crystal	functional	P-B bond length (4 nearest B atoms) [Å]	P–B bond-stretching stiffness for each of the 4 B atoms closest to P [eV/Å²]
c-BP	GGA-PBEsol	1.96	9.5